Calculations on the aqueous conversion of [Pb(OH)(H2O)4]⁺ (roughly square pyramidal, singlet) to [Pb(OH)(H2O)3]⁺ (seesaw, singlet) (water gained or lost referenced to the liquid) with ωB97M-V/SMD//B3LYP-D4 with no outer waters (remark: not checked against measurements) yield a Gibbs energy change under standard-state conditions at 25 °C of -10.1 kJ/mol.
Calculations on the aqueous conversion of [Fe(C2H5O7P2)(OH)(H2O)3]⁻ (octahedral, sextet, ligand bound by 2 phosphoryl O, protonated at alcohol O and phosphoryl O) to [Fe(C2H5O7P2)(OH)(H2O)2]⁻ (trigonal bipyramidal, sextet, ligand bound by 2 phosphoryl O, protonated at alcohol O and phosphoryl O) (balanced by liquid water; ligand, in any protonation state: 1-hydroxyethane-1,1-diphosphonate) with LC-ωPBE-D3(BJ)/SMD//B3LYP-D4 with no outer waters (remark: not checked against measurements) yield a Gibbs energy change under standard-state conditions at 25 °C of 2.6 kJ/mol.
Calculations on the aqueous conversion of [Ru(C6H4O2)2(H2O)2]⁻ (octahedral, doublet, ligand bound by 4 phenolic O) to [Ru(C6H4O2)(C6H5O2)(OH)(H2O)2]⁻ (octahedral, doublet, ligand bound by 3 phenolic O, protonated at phenolic O) (balanced by liquid water; ligand, in any protonation state: catecholate) with r²SCAN-D4/SMD//B3LYP-D4 with no outer waters (remark: not checked against measurements) yield a Gibbs energy change under standard-state conditions at 25 °C of 28.5 kJ/mol.
Calculations on the aqueous conversion of [Cu(C2H5O7P2)(H2O)4]⁻ (distorted square pyramidal, doublet, ligand bound by 1 phosphoryl O, protonated at alcohol O and phosphoryl O) to [Cu(C2H5O7P2)(H2O)2]⁻ (seesaw, doublet, ligand bound by 2 phosphoryl O, protonated at alcohol O and phosphoryl O) (balanced by liquid water; ligand, in any protonation state: 1-hydroxyethane-1,1-diphosphonate) with r²SCAN-D4/SMD//B3LYP-D4 with no outer waters (remark: not checked against measurements) yield a Gibbs energy change under standard-state conditions at 25 °C of -2.4 kJ/mol.
Calculations on the aqueous conversion of [Cu(H2O)6]²⁺ (octahedral, doublet) to [Cu(H2O)5]²⁺ (square pyramidal, doublet) (water gained or lost referenced to the liquid) with ωB97M-V/SMD//B3LYP-D4 with no outer waters (remark: not checked against measurements) yield a Gibbs energy change under standard-state conditions at 25 °C of 5.5 kJ/mol.
With PBE0-D3(BJ)/SMD//B3LYP-D4 with no outer waters, we obtain for the aqueous conversion of [La(NO3)(H2O)7]²⁺ (square antiprismatic, singlet, ligand bound by 1 O) to [La(NO3)(H2O)6]²⁺ (dodecahedral, singlet, ligand bound by 2 O) (balanced by liquid water; ligand, in any protonation state: nitrate) (remark: not checked against measurements) a Gibbs energy change under standard-state conditions at 25 °C of -7.0 kJ/mol.
With ωB97M-V/SMD//B3LYP-D4 with 12 explicit outer waters and a learned potential's vibrations, we obtain for the aqueous conversion of [Sn(CH3N5)(OH)(H2O)2]⁺ (seesaw, singlet, ligand bound by 1 ring N, protonated at ring N) to [Sn(CH3N5)(OH)(H2O)3]⁺ (square pyramidal, singlet, ligand bound by 1 ring N, protonated at ring N) (balanced by liquid water; ligand, in any protonation state: 5-aminotetrazolate) (remark: not checked against measurements; unsure by about 10 kJ/mol) a Gibbs energy change under standard-state conditions at 25 °C of 19.0 kJ/mol.
With PBE0-D3(BJ)/SMD//B3LYP-D4 with no outer waters, we obtain for the aqueous conversion of [In(C3H2O4)(H2O)4]⁺ (octahedral, singlet, ligand bound by 2 carboxyl O) to [In(C3H2O4)(H2O)5]⁺ (capped trigonal prismatic, singlet, ligand bound by 2 carboxyl O) (balanced by liquid water; ligand, in any protonation state: malonate) (remark: not checked against measurements) a Gibbs energy change under standard-state conditions at 25 °C of 20.0 kJ/mol.